DFT results

We ran r2SCAN meta-GGA on a neutral missing Te atom (v(Te)) (next to 3 Hg and 1 Zn) in Zn3HgSTe3 in P3m1 (calculated in a cell of 32 atoms) and found that its average outward breathing displacement of the defect's nearest neighbours is -0.344 Å and its largest displacement magnitude among host-lattice atoms is 0.726 Å. We ran GGA-PBEsol on a neutral Al antisite on the As site (Al(As)) (site 1 of 3) in AlIn6P4As3 in Cm (pure-element reservoirs, 42-atom supercell) and found that its formation enthalpy is 2.28 eV. When Cu3Au-type Cu3Pd is calculated with optPBE-vdW, the electronic DOS in a window of about ±0.4 eV centered on the Fermi energy is 0.381 states/eV per atom. We ran GGA-PBEsol on a (1 0 0) slab of GaSr2SbP in P21/m (20.9 Å slab) and found that its work function Φ is 3.07 eV. When a neutral missing O atom (v(O)) (site 3 of 6) in Ga2Mg3O6 in R3m (calculated in a cell of 33 atoms) is calculated with r2SCAN meta-GGA, the calculated largest eigenvalue gap in the neighborhood of the Fermi level is 2.417 eV and the calculated electronic gap between occupied and empty levels is 2.417 eV. When the (110) surface of Hf3Zn2 in P4/mmm (4.6 Å film) is calculated with HSE06 hybrid DFT (remark: doubtful: it includes the strain energy of another functional's geometry), the specific surface energy is 1.87 J/m2. We ran HSE03 on Cs2RhF4Cl2 in I4/mmm and found that its magnetic moment is 0.11 μB/atom. When CsICl6 in R-3m is calculated with DFT-LDA, the lowest optical phonon frequency at Γ (imaginary shown as negative) is -38.07 1/cm. We ran HSE06+D3 on a sheet of ZrS2I2 in P-1 (3 layers) and found that its calculated energy band gap is 2.20 eV. When Mo replacing Cu (Mo(Cu)) in orthorhombic CuSrO2 (1 in every 8 substituted) is calculated with HSEsol (remark: doubtful: the run may have ended in a false, metastable or unconverged electronic or spin state), the total spin moment per cell is 3 μ_B. We ran DFT-LDA on I replacing Te (I(Te)) in BiCa4Te2Br in I4/mmm (1 in every 10 substituted) (remark: doubtful) and found that its substitutional energy is 0.25 eV. We ran r2SCAN meta-GGA on a (11-20) slab of hafnium disilicide in P6222 (10.6 Å slab) and found that its electronic DOS in a window of about ±0.2 eV centered on the Fermi energy is 0.470 states/eV per atom. We ran r2SCAN meta-GGA on N replacing O (N(O)) in sodalite-type zinc(II) oxide (1 in every 12 substituted) and found that its unit-cell parameter a is 5.591 Å, its average distance from the dopant site to its 4 nearest neighbors is 1.939 Å and its relative variation of the volume per atom is -0.168 %. We ran vdW-DF-cx on Mo substituting for Pd (10-fold site) in Pd3S in Cmcm (1 in 24) and found that its electronic DOS in a window of about ±0.4 eV centered on the Fermi energy is 0.588 states/eV per atom. We ran HSEsol on WNb3SeTe7 in Cm and found that its electronic DOS in a window of about ±0.4 eV centered on the Fermi energy is 0.514 states/eV per atom. When W2La3N6 in I4/mmm is calculated with r2SCAN meta-GGA, the unit-cell parameter a is 3.998 Å and the unit-cell parameter c is 20.06 Å. When the (0001) surface of EuHg3 in P63/mmc (5.0 Å film) is calculated with GGA-PBEsol (remark: not the ground state), the work function Φ is 3.66 eV. When Sc2Mn2CoAl in C2/m is calculated with mBEEF, the electronic DOS in a window of about ±0.4 eV centered on the Fermi energy is 0.976 states/eV per atom, the degree of spin polarisation around E_F is -29.11 % and the largest local magnetic moment (spin contribution) is 2.613 μ_B. We ran HSE06 hybrid DFT on a neutral H interstitial defect (H(i)) in VCsS2O8 in P-3 (pure-element reservoirs, 36-atom supercell) (remark: doubtful: it includes the strain energy of another functional's geometry) and found that its formation enthalpy is 1.20 eV. When Pd5Se4 in P21/c is calculated with vdW-DF2 (remark: doubtful: it includes the strain energy of another functional's geometry), the enthalpy of formation is -0.09 eV/atom. We ran GGA-PBEsol on Co replacing Ge (Co(Ge)) in thortveitite-type indium digermanate (1 in every 8 substituted) and found that its total spin moment per cell is 5 μ_B and its largest local magnetic moment (spin contribution) is 2.913 μ_B. When Ca substituting for Mg in MgNiAu6 in P4/mmm (1 in 4) is calculated with mBEEF, the substitutional energy is 0.19 eV. We ran r2SCAN meta-GGA on AlCo2Ge in Fm-3m and found that its electronic DOS in a window of about ±0.4 eV centered on the Fermi energy is 0.306 states/eV per atom, its degree of spin polarisation around E_F is 37.37 % and its largest local magnetic moment (spin contribution) is 0.801 μ_B. We ran HSE06 hybrid DFT on a neutral missing Sc atom (v(Sc)) in AlNiSc in P31m (pure-element reservoirs, 27-atom supercell) (remark: doubtful: it includes the strain energy of another functional's geometry) and found that its formation enthalpy is 3.35 eV.